At the r2SCAN+SOC level, Cu3Ir4 in R3 shows an average volume per atom of 13.3 Å^3/atom.
According to GGA-PBEsol, BiLaO3 in R-3 has a lowest optical phonon frequency at Γ (imaginary shown as negative) of 97.36 1/cm, a lattice thermal conductivity at 300 K, averaged over x, y and z of 2.312 W/m·K, a phonon thermal conductivity κph in the plane normal to c at 300 K of 2.434 W/m·K, a c-axis phonon thermal conductivity κph at T = 300 K of 2.068 W/m·K and a directionally averaged lattice thermal conductivity at 300 K without isotope scattering of 2.312 W/m·K.
According to mTASK, V3Hf3C5N in P4/mmm (remark: doubtful) has an electron spin polarization in an energy window around EF of 62.66 %.
According to GGA-PBEsol, Al2ScYN4 in C2/m (ε_biax = +1.5% in the (001) plane) has an energy difference ΔE with respect to the unstrained lattice of 4.652 meV atom⁻¹ and an average in-plane stress (σxx + σyy)/2 (tensile > 0) of 4.669 GPa.
According to r²SCAN, PtSiP2 in P-4m2 (on the lattice of NiSiP2) has a mean nearest-neighbour (NN) spacing of 2.205 Å and an average Pt-site bond length (4 nearest neighbors) of 2.249 Å.
At the r²SCAN level, PtWZr6 in I4/mmm shows an electronic density of states near the Fermi level (within about 0.2 eV) of 1.040 states/eV per atom.
At the r²SCAN level, CdRbP in P4/nmm shows a computed band gap Eg of 0.94 eV.
Experimentally, YTaO4 (M fergusonite (monoclinic)) has a highest zone-centre phonon of 825 cm⁻¹ (Raman-active modes only, Raman spectroscopy). At the PET-MAD-S 1.6+D3(BJ) (machine-learned potential) level, YTaO4 in I41/amd (remark: without LO-TO splitting) shows a highest Γ-point phonon frequency of 929 1/cm.
According to GGA-PBEsol, ordered Mg0.25Hg0.75O in Cmcm has a computed band gap Eg of 0.46 eV.
According to r²SCAN, Si4GeSn3 in Pmm2 has a distance from silicon to the furthest atom in its first coordination sphere of 2.587 Å.
According to GGA-PBEsol, ScInN2 in I41/amd (at 10 GPa) (remark: without LO-TO splitting) has a highest Γ-point phonon frequency of 540 1/cm.
According to r²SCAN, Ca2SrF6 in P-31m has a lowest optical phonon frequency at Γ (imaginary shown as negative) of 63.74 1/cm.